1. bare Ni(111), surface Ni atom (bonded to 9 Ni, and to S of the adsorbate; 0.1 Å above the adsorbate-free surface's top heavy atom; one of 2 alike) beside reacted EtSH (split into C2H5S (on Ni) and H (on Ni)), coverage 1.20 per nm²: r2SCAN on r2SCAN+rVV10 geometries (remark: other products may be lower) initial-state Bader charge of Ni (no core hole) 0.07 e, QTAIM charge of Ni in the presence of the core hole, including the hole's charge 0.22 e, ground-state local spin moment of Ni 0.64 μB, spin moment on the nickel atom in the core-hole final state -0.03 μB, max–min spread in initial-state Ni 2p3/2 chemical shifts among like atoms 0.06 eV